SrPt2CuSi2 (P-3m1), (10-10) surface, 7.2 Å film | r2SCAN+SOC | density of states within about 0.2 eV of the Fermi level: 0.474 states/eV per atom
MoNi3 (Pmmn), (001) surface, 4.4 Å film | AM05 | density of states within about 0.2 eV of the Fermi level: 0.783 states/eV per atom
SrCaAuAg, (110) slab, about 8 Å thick, with zinc in place of the outermost silver | HISS | density of states within about 0.2 eV of the Fermi level: 0.699 states/eV per atom
MoCu (P4/mmm), (110) surface, 9.1 Å film | HISS | density of states within about 0.2 eV of the Fermi level: 0.646 states/eV per atom
Zr₂N (P3̄m1), (101̄0) slab, 5.6 Å thick | DFT (PBEsol) | density of states within about 0.2 eV of the Fermi level: 1.271 states/eV per atom
La₂RhAl₄Ge₂ (I4/mmm) | hybrid DFT (HSE06) | density of states within about 0.2 eV of the Fermi level: 0.295 states/eV per atom
Mg₃Ag₃Zn₂ (Immm) | HSEsol | density of states within about 0.2 eV of the Fermi level: 0.191 states/eV per atom
La₄YIn₅ (P4/mmm), (110) slab, 5.4 Å thick | r2SCAN+D3(BJ)+SOC | density of states within about 0.2 eV of the Fermi level: 0.857 states/eV per atom
Sc₅Sb₄Se (Immm), (010) slab, 8.6 Å thick | DFT (r2SCAN) (remark: doubtful) | density of states within about 0.2 eV of the Fermi level: 0.319 states/eV per atom
BaY₂O₂ (I4/mmm) | OFR2 | density of states within about 0.2 eV of the Fermi level: 0.583 states/eV per atom
FeCo₂ (P3̄m1), (101̄0) slab, 10.2 Å thick | DFT-LDA | density of states within about 0.2 eV of the Fermi level: 1.144 states/eV per atom | spin polarisation near the Fermi level: -70.84 % | largest spin moment on one atom: 2.747 μB
PdIrTe₃ (Cmc2₁), (110) slab, 8.0 Å thick | hybrid DFT (HSE06) | density of states within about 0.2 eV of the Fermi level: 0.337 states/eV per atom
Ni₂CuIn₂ (P3̄m1) | DFT (PBEsol) | density of states within about 0.2 eV of the Fermi level: 0.580 states/eV per atom
Fe₂Co₂PtNi (P3̄m1), (101̄0) slab, 14.0 Å thick | BEEF-vdW | density of states within about 0.2 eV of the Fermi level: 0.739 states/eV per atom | spin polarisation near the Fermi level: -59.43 % | largest spin moment on one atom: 2.946 μB
dimolybdenum carbide (Mo₂C) (Pnnm), (010) slab, 10.4 Å thick | HISS+SOC | density of states within about 0.2 eV of the Fermi level: 0.453 states/eV per atom
Sr₄In₂Ga (R3̄m), (101̄1) slab, 9.5 Å thick | HSEsol | density of states within about 0.2 eV of the Fermi level: 1.101 states/eV per atom
Nb3W4Mo (P4mm), (110) surface, 11.2 Å film | DFT (PBEsol) | density of states within about 0.2 eV of the Fermi level: 0.728 states/eV per atom
Mg₂B (C2/m), (100) slab, 10.8 Å thick | r2SCAN+rVV10 | density of states within about 0.2 eV of the Fermi level: 0.273 states/eV per atom
SrRhGa₃ (I4mm), (100) slab, 10.8 Å thick | DFT (r2SCAN) | density of states within about 0.2 eV of the Fermi level: 0.499 states/eV per atom
Y₂IrIn (P4/mmm), (110) slab, 9.7 Å thick | DFT (PBEsol) | density of states within about 0.2 eV of the Fermi level: 0.668 states/eV per atom
Ba₂PtAs₂ (C2/m), (010) slab, 8.5 Å thick | vdW-DF3-opt1 | density of states within about 0.2 eV of the Fermi level: 0.537 states/eV per atom
HfAuIn (P6̄m2), (112̄0) slab, 9.3 Å thick | r2SCAN+rVV10 (remark: doubtful) | density of states within about 0.2 eV of the Fermi level: 0.630 states/eV per atom
Sr₂AuCu (P2₁/m), (010) slab, 8.9 Å thick | vdW-DF | density of states within about 0.2 eV of the Fermi level: 0.595 states/eV per atom
BaFe₂Si₂ (I4/mmm) | DFT (PBEsol) | density of states within about 0.2 eV of the Fermi level: 0.793 states/eV per atom | shear modulus (Hill average): 53.72 GPa | Young's modulus (Hill average): 128.9 GPa | elastic constant C11: 190.3 GPa | elastic constant C12: 46.45 GPa | elastic constant C13: 38.37 GPa